Computed values

formula & symmetry & method & result \\
\hline
monoclinic C$_9$H$_{12}$N$_4$O$_2$S & C2/m & r2SCAN+rVV10 & distance to the next valence band 0.22 eV \\
tetragonal AuPd$_9$V$_2$ & P4/mmm & r²SCAN & energy of formation -0.2 eV/atom \\
cubic MnEu$_2$H$_6$ & Fm$\bar{3}$m & r2SCAN shifted to the HSE06 gap & refractive index at long wavelengths 2.78; electronic permittivity 7.74; refractive index at 589 nm 4.25; onset of direct absorption at 1 per μm 1.97 eV; theoretical onset above band gap 0.01 eV; onset of direct absorption at 10 per μm 1.97 eV \\
rhombohedral NaBaYB$_2$O$_6$ & R$\bar{3}$ & r²SCAN & mean Bader basin volume (Na) 9.7 Å³; mean Bader basin volume (Ba) 24.0 Å³; mean Bader basin volume (Y) 12.3 Å³; mean Bader basin volume (B) 1.6 Å³; mean Bader basin volume (O) 16.5 Å³ \\
monoclinic Al$_7$Ga$_4$Pu$_3$ & C2/m & r²SCAN & states at Fermi level with spin-orbit coupling 0.71 per eV per atom \\
monoclinic CaAg$_2$Rb$_2$Br$_6$ & C2/m & r2SCAN+rVV10 & hole mass (along b) 0.72 m_e; hole mass (at 18° from a) 1.3 m_e; hole mass (at 18° from the normal to the ab plane) 8.2 m_e \\
tetragonal PdBaSi$_3$ & I4mm & r²SCAN & field gradient Vzz (Ba) 3.14 ×10²¹ V/m²; field gradient's asymmetry (Ba) 0.00; quadrupole coupling size (Ba) 17.9 MHz; highest NQR line (Ba) 8.96 MHz; field gradient Vzz (Pd) -1.11 ×10²¹ V/m²; field gradient's asymmetry (Pd) 0.00 \\
tetragonal Re$_4$Sr$_{11}$O$_{24}$ & I4$_1$/a & r²SCAN & energy of formation -2.7 eV/atom \\